{"formula": "hexagonal Pt2Si3 (platinum silicide)", "sg": "P63/mmc", "xc": "DFT-PBEsol", "average DOS within approximately ±0.4 eV of the Fermi level [states/eV per atom]": 0.277}
{"formula": "tetragonal Ni-Cu compound NiCu", "sg": "P4/nmm", "case": "neutral Cu-on-Ni antisite, cell size N_atoms = 32", "xc": "WC", "remark": "doubtful", "average DOS within approximately ±0.4 eV of the Fermi level [states/eV per atom]": 0.908, "electron spin polarization in an energy window around EF [%]": -38.05, "net magnetic moment of the simulation cell (spin only) [μ_B]": 5.33}
{"formula": "tetragonal Co2NiRuSi8 (cobalt nickel ruthenium silicide)", "sg": "I4/mmm", "xc": "DFT (LDA)", "average DOS within approximately ±0.4 eV of the Fermi level [states/eV per atom]": 0.354, "ΔH_mix relative to CoNiSi4 (P4/mmm) and CoRuSi4 (P4/mmm) [meV per atom]": 2.300}
{"formula": "NbNi2Al", "sg": "Fm-3m", "case": "Mo substituting for Nb, 1 in 8", "xc": "WC", "average DOS within approximately ±0.4 eV of the Fermi level [states/eV per atom]": 0.700}
{"formula": "rhombohedral Ti-Ta-W-Mo compound TiTaW2Mo4", "sg": "R-3m", "case": "Hf-for-Ti substitution, 1 in every 4 substituted", "xc": "DFT-r2SCAN", "average DOS within approximately ±0.4 eV of the Fermi level [states/eV per atom]": 0.578}
{"formula": "FeCo3Ni3Ge", "sg": "P4mm", "case": "Mn substituting for Fe, 1 in 4", "xc": "DFT-PBEsol", "average DOS within approximately ±0.4 eV of the Fermi level [states/eV per atom]": 1.070, "electron spin polarization in an energy window around EF [%]": -20.50, "net magnetic moment of the simulation cell (spin only) [μ_B]": 28.21, "largest on-site spin moment [μ_B]": 2.532}
{"formula": "hexagonal WC", "sg": "P-6m2", "case": "neutral W vacancy, -3% biaxial strain in the (0001) plane, 36-atom supercell", "xc": "DFT-PBE", "average DOS within approximately ±0.4 eV of the Fermi level [states/eV per atom]": 0.247}
{"formula": "CuS", "sg": "Cmcm", "case": "P substituting for S (5-fold site), 16.7% P", "xc": "DFT-PBE", "average DOS within approximately ±0.4 eV of the Fermi level [states/eV per atom]": 0.408}
{"formula": "tetragonal Fe-Co-Pt compound Fe6CoPt", "sg": "P4/mmm", "case": "Au-for-Co substitution, 1 in every 4 substituted", "xc": "DFT-PBEsol", "average DOS within approximately ±0.4 eV of the Fermi level [states/eV per atom]": 0.828, "electron spin polarization in an energy window around EF [%]": -42.27, "net magnetic moment of the simulation cell (spin only) [μ_B]": 70.92, "largest on-site spin moment [μ_B]": 2.705}
{"formula": "hexagonal Li-Zn compound LiZn3", "sg": "P63/mmc", "xc": "DFT-r2SCAN", "remark": "doubtful", "average DOS within approximately ±0.4 eV of the Fermi level [states/eV per atom]": 0.205}
{"formula": "Ta6GaGe", "sg": "Pm-3", "xc": "PBEsol+SOC", "average DOS within approximately ±0.4 eV of the Fermi level [states/eV per atom]": 1.085}
{"formula": "monoclinic HfTi7Si8 (hafnium titanium silicide)", "sg": "Pm", "case": "Zr-for-Ti substitution (site 7 of 7), 1 in every 14 substituted", "xc": "DFT-PBE", "average DOS within approximately ±0.4 eV of the Fermi level [states/eV per atom]": 0.410}